First-principles data

rhombohedral YGaCl₆ (space group R3̄) (constrained to the BiGaCl₆ lattice) was studied in GLLB-SC, where its average electron effective mass equals 0.99 m₀.

Within AM05, rhombohedral B₅AlN₄P₂ (space group R3) is found to have an average electron effective mass of 0.73 m₀.

monoclinic C₂H₆Mg (space group P2₁/c) was studied in optB86b-vdW, where its average electron effective mass equals 0.46 m₀.

orthorhombic Mg₂CdS₂Te (space group Cmc2₁) ((001) in-plane biaxial strain of +3%) was studied in DFT (PBEsol), where its average electron effective mass equals 0.19 m₀.

Within r2SCAN+D3(BJ), orthorhombic CH₄N₂Se (space group Pmc2₁) (constrained to the CH₄N₂S lattice) (remark: doubtful: a control may not isolate what it is meant to, or may not be quite as described) is found to have an average electron effective mass of 1.36 m₀.

Within TASK, Hf3ZrS7Se (space group P3m1) is found to have an average electron effective mass of 0.77 m₀.

orthorhombic CS₂ (carbon bisulfide) (space group Pbcn) was studied in PBEsol+D3(BJ) (remark: doubtful), where its average electron effective mass equals 1.70 m₀.

Within r2SCAN meta-GGA, trigonal Mg₃Pb₃Se₅Te (space group P3m1) (constrained to the Mg₃Cd₃Se₅Te lattice) is found to have an average electron effective mass of 0.49 m₀.